Calculated properties

Q: What does r²SCAN give for the (111) surface of Sc (No. 225) (8.1 Å thick film)?
A: The mean distance to the nearest neighbour is 3.253 Å, the distance between the film's outermost nuclei is 5.283 Å and the shortest distance between two atoms is 3.253 Å.

Task: estimate the r²SCAN result for the point defect Co_{i} (q = 0) in Co1 Ni1 Si2 V2 (No. 115) (24-atom host supercell) (remark: doubtful).
Answer: density of states within about 0.4 eV of the Fermi level 0.566 states/eV per atom, spin polarisation near the Fermi level 77.66 % and net spin moment of the cell 6.914 μB

Task: estimate the PBE+D3(BJ) result for ZrPtS2Se2 (Pm).
Answer: energy of formation -0.9 eV/atom

Task: estimate the r²SCAN result for a free-standing 2D crystal of Mo1 S4 Se2 W2.
Answer: ionization energy 5.8 eV

Q: What does GGA-PBEsol give for TaNbC (P31m)?
A: The density of states within about 0.4 eV of the Fermi level is 0.425 states/eV per atom.

Q: What does GGA-PBEsol give for the point defect V_{Zr} (q = 0) in monoclinic ZrO2 (No. 14) (24-atom host supercell) (remark: doubtful)?
A: The net spin moment of the cell is 4 μB and the largest spin moment on one atom is 0.712 μB.

Task: estimate the PBE+D3 result for the point defect V_{Al} (q = 0) (site 1 of 2) in ordered In0.6Al0.4P (No. 8) (30-atom host supercell) (remark: doubtful: the moment doesn't fit the electron count, so bands are partly filled on this k-mesh).
Answer: net spin moment of the cell 1.579 μB and largest spin moment on one atom 0.508 μB

Q: What does EAM (force field) give for Al1 Cu2 Ni1 (No. 166)?
A: The elastic constant C44 is 20.33 GPa, the Poisson's ratio (Hill average) is 0.344, the longitudinal speed of sound in a polycrystal is 4.045 km/s, the transverse speed of sound in a polycrystal is 1.974 km/s and the elastic Debye temperature is 282.5 K.

Task: estimate the SevenNet-l3i5 (machine-learned potential) result for In4 Mn1 Ni8 Re3 (No. 221) (remark: doubtful: the cell and its end members may not have kept one structure).
Answer: energy of mixing from MnNi2In and ReNi2In in the Fm-3m structure 13.43 meV/atom

Task: estimate the r²SCAN result for normal spinel MgIn2O4.
Answer: volume 13 Å³/atom

Task: estimate the HSE result for the (110) surface of tiemannite (HgSe) (4.3 Å thick film).
Answer: theoretical band gap 1.9 eV
In experiments on bulk HgSe (F-43m), the band gap is 0.0 eV (zero-gap material).

Task: estimate the GGA-PBE result for the (110) surface of chalcopyrite BeSiN2 (10.1 Å thick film).
Answer: ionization energy 6.1 eV

Task: estimate the GGA-PBE result for Au3 Sc1 (No. 194).
Answer: lattice constant a 5.976 Å, lattice constant c 4.787 Å, density 14.27 g/cm³, mean distance to the nearest neighbour 2.949 Å and shortest distance between two atoms 2.949 Å

Q: What does GGA-PBEsol give for a (0001)-cut slab of Pt2 Rh1 (~14 Å thick ({111} of the parent cubic lattice), outermost Pt replaced by Ni)?
A: The net moment is 0.5 μB/atom.

Task: estimate the GGA-PBEsol result for Ag2AlGaSe4 (I-4).
Answer: density 5.393 g/cm³, mean distance to the nearest neighbour 2.458 Å, lattice constant a 5.914 Å, lattice constant c 11.06 Å, mean distance from Ga to its 4 nearest neighbours 2.424 Å and mean distance from Al to its 4 nearest neighbours 2.406 Å

Q: What does LDA give for the (100) surface of orthorhombic NiGe (No. 62) (13.3 Å thick film) (remark: doubtful: it includes the strain energy of another functional's geometry)?
A: The surface energy is 2.2 J/m2.

Task: estimate the GGA-PBEsol result for the point defect C_{N} (site 1 of 2) in β-Si3N4 (No. 176) (site fraction 1/16).
Answer: substitution energy 3.8 eV

Q: What does LDA give for a free-standing 2D crystal of Hf1 S10 Sn4 (No. 12) (layer number N = 1) (remark: doubtful: the k-mesh, or the interpolation on it, may be too coarse)?
A: The hole mass (harmonic mean over directions) is 0.343 m_e.

Task: estimate the GGA-PBEsol result for ordered Al0.75Ga0.25P0.25As0.5Sb0.25 (No. 8).
Answer: mean distance from Ga to its 4 nearest neighbours 2.468 Å and mean distance from Al to its 4 nearest neighbours 2.492 Å

Q: What does MACE-MPA-0 (machine-learned potential) give for the (001) surface of Al4GeO8 (C2/m) (22.9 Å film)?
A: The surface energy is 1.3 J/m2.

Q: What does GGA-PBE give for the point defect V_{Al} (q = 0) (site 2 of 3) in ordered In0.5Al1.5O3 (No. 146) (40-atom host supercell)?
A: The net spin moment of the cell is 3 μB and the largest spin moment on one atom is 0.322 μB.

Q: What does revPBE give for B2 Fe1 Ni1 (No. 11)?
A: The density of states within about 0.2 eV of the Fermi level is 0.380 states/eV per atom.

Q: What does PBE+D3(BJ) give for a free-standing 2D crystal of Cd2 Cl6 Zn1 (No. 12) (layer number N = 1)?
A: The theoretical smallest direct gap is 4.047 eV.

Task: estimate the LDA result for Co3 Pd1 Si8 (No. 65).
Answer: volume 13 Å³/atom